Computed values

## Li2ScGaS4 (I-4)
GGA-PBEsol results
cell volume per atom: 21.1 Å³ per atom

## silver cadmium gallium telluride AgCd2GaTe4 (I-42m, tetragonal), ε_biax = +0.5% in the (001) plane
HSE results
cell volume per atom: 33.2 Å³ per atom

## Sr2PbGe3Sb3As (Cm)
r²SCAN results
highest Γ-point phonon frequency of the simulation cell: 186.5 cm-1
mixing energy relative to Sr2Ge4Sb3As and Sr2Pb4Sb3As in the Cm structure: 25.88 meV per atom

## Ga3AlP2Sb2 (P3m1, trigonal), +2% uniaxial strain parallel to [11-20]
optPBE-vdW results
cell volume per atom: 25.9 Å³ per atom

## zirconium vanadium chromium germanide Zr4V3CrGe4 (C2/m, monoclinic), under an applied pressure of 10 GPa
r²SCAN results
minimum optical phonon frequency ω_min at the Γ point (imaginary modes negative): 51.28 cm-1

## intermetallic SrMgZn2 (R-3m, rhombohedral)
r²SCAN results
cell volume per atom: 25.4 Å³ per atom

## Y4Se3SCl4 (Fmm2, orthorhombic), [100]–[001] shear strain: +1.5%
DSH results
calculated VBM–CBM gap: 4.20 eV

## rubidium gold selenide RbAuSe (Cmcm, orthorhombic)
HSE results
calculated VBM–CBM gap: 2.67 eV

## Ge5Sn3C6 (Cm, monoclinic)
HISS results
DOS within ~0.4 eV of E_F: 0.143 states/eV per atom

## Sr2AlAsO6 (Fm-3m, cubic), +2% uniaxial strain parallel to [111]
r2SCAN+D3(BJ)-ATM results
strain energy E_s: 5.165 meV per atom
axial stress under uniaxial loading (tensile positive): 7.664 GPa

## CdGa4P4Se (R3m, rhombohedral)
GGA-PBEsol results
remark: doubtful
average high-frequency dielectric constant: 10.39
Tr(κ_L)/3 at 300 K: 12.29 W/mK
phonon thermal conductivity perpendicular to the c-axis at 300 K: 16.09 W/mK
lattice thermal conductivity parallel to c (300 K): 4.707 W/mK
mean κ_lat of the monoisotopic crystal at T = 300 K: 12.82 W/mK
polarization-averaged long-wavelength refractive index: 3.224

## lanthanum lutetium aluminum oxide La2LuAlO6 (P21/c, monoclinic)
r²SCAN results
remark: without LO-TO splitting
highest phonon wavenumber at q = 0 (without LO–TO splitting): 693 cm-1

## titanium tungsten niobium carbide TiWNbC3 (P3m1, trigonal)
HSE results
cell volume per atom: 10.4 Å³ per atom

## Ag2SnSTe2 (P3m1, trigonal)
PET-OMAD-S (machine-learned potential) results
remark: without LO-TO splitting
highest phonon wavenumber at q = 0 (without LO–TO splitting): 205 cm-1

## strontium calcium tin selenide SrCaSn4Se6 (C2/m, monoclinic)
r²SCAN results
D_calc: 5.286 g/cc
mean nearest-neighbor separation: 2.928 Å
a-axis lattice constant: 7.470 Å
cell parameter along the b axis: 12.89 Å
c-axis lattice parameter: 7.423 Å
conventional unit-cell parameter β: 108.9 deg

## titanium phosphide Ti6P (P-31m, trigonal)
GGA-PBEsol results
cell volume per atom: 17.1 Å³ per atom

## intermetallic V5Ir (Cmmm, orthorhombic)
GGA-PBEsol results
heat of formation: -0.36 eV per atom

## δ-Pd2Al3 (P-3m1)
WC results
cell volume per atom: 15.9 Å³ per atom

## intermetallic CuIrGa2 (Fm-3m, cubic)
PET-OMAD-S (machine-learned potential) results
minimum optical phonon frequency ω_min at the Γ point (imaginary modes negative): 73.52 cm-1

## indium aluminum antimonide InAlSb2 (P3m1, trigonal), ε_biax = -1.5% in the (0001) plane
PET-OMat-S (machine-learned potential) results
strain energy E_s: 4.482 meV per atom
mean in-plane stress (negative in compression): -1.485 GPa

## Al2Ga2AsSb3 (Pmm2, orthorhombic)
GGA-PBEsol results
heat of formation: -0.16 eV per atom

## Hg2Zn2SSe3 (R3m, rhombohedral)
LDA+U results
cell volume per atom: 23.7 Å³ per atom

## MoSnS3Se (C2/m, monoclinic)
HSE results
DOS within ~0.4 eV of E_F: 0.365 states/eV per atom

## MgAg2SnSe4 (I-42m)
r²SCAN results
harmonic average of the effective mass of holes over crystal directions: 0.240 m_e

## gallium aluminum nitride GaAlN2 (P4/nmm, tetragonal), under an applied pressure of 8 GPa
GGA-PBEsol results
minimum optical phonon frequency ω_min at the Γ point (imaginary modes negative): 163.3 cm-1
Tr(κ_L)/3 at 300 K: 25.96 W/mK
phonon thermal conductivity perpendicular to the c-axis at 300 K: 28.96 W/mK
lattice thermal conductivity parallel to c (300 K): 19.96 W/mK
mean κ_lat of the monoisotopic crystal at T = 300 K: 26.14 W/mK

## In2Al2NP3 (Pmm2, orthorhombic)
HSE results
longest P–neighbour distance in the first coordination sphere: 2.518 Å

## BaAg2SiSe2Te2 (C2, monoclinic)
HSE12s results
remark: doubtful
calculated VBM–CBM gap: 1.38 eV

## lanthanum cobalt boride LaCo2B2 (I4/mmm, tetragonal), ε_biax = -2% in the (001) plane
MACE-MPA-0 (machine-learned potential) results
remark: without LO-TO splitting
highest phonon wavenumber at q = 0 (without LO–TO splitting): 565 cm-1

## lithium copper hydride LiCuH (P4/mmm, tetragonal)
GGA-PBEsol results
heat of formation: 0.00 eV per atom

## sodium lithium tin bromide NaLiSn2Br6 (R3, rhombohedral)
r²SCAN results
harmonic average of the effective mass of holes over crystal directions: 1.136 m_e

## AgNi3Al4 (Cmmm)
SevenNet-l3i5 (machine-learned potential) results
remark: doubtful: it relaxed to a cell whose proportions differ from the given one's by over 8%
Hill-averaged shear modulus G_H: 40.43 GPa
Hill-averaged Young's modulus: 111.6 GPa
Poisson's ratio ν_H in the Hill approximation: 0.380
longitudinal sound speed in the polycrystalline material: 5.812 km/s
polycrystalline transverse sound velocity: 2.557 km/s
Θ_D (elastic): 364.1 K

## Cd4ZnSeTe4 (I-4m2, tetragonal)
vdW-DF results
minimum optical phonon frequency ω_min at the Γ point (imaginary modes negative): 22.18 cm-1